| compound | space group | system | method | remark | result |
|---|---|---|---|---|---|
| beta-gallium(III) oxide | #12 | substitutional antimony impurity at the gallium site (SbGa), charge +1, spin 1/2, on the Ga site with 6 O at a mean 2.00 Å, about Cs symmetry, nucleus: Ga with 4 O at 1.82 to 1.86 Å, 3.37 Å from the atom with the most spin, mean of 2 alike | DFT-HSE06 | this charge is never the stable one | ⁶⁹Ga quadrupole coupling constant 17.1 MHz; quadrupolar asymmetry parameter ηQ 0.20; site spin magnetisation (Voronoi-cell integration) 0.005 electrons; atomic s spin population ρs (PAW sphere) 0.002 electrons; integrated p spin density inside the atomic PAW sphere 0.002 electrons; atomic d spin population ρd (PAW sphere) 0.001 electrons |
| wurtzite gallium nitride | #186 | substitutional calcium impurity at the gallium site neighboring a substitutional indium impurity at the gallium site (CaGa–InGa), charge 0, spin 1/2, about C1 symmetry, nucleus: Ga with 4 N at 1.92 to 1.95 Å, 1.95 Å from the atom with the most spin | PBEsol on HSE06 geometries | - | ⁶⁹Ga quadrupole coupling constant 13.2 MHz; site spin magnetisation (Voronoi-cell integration) -0.002 electrons |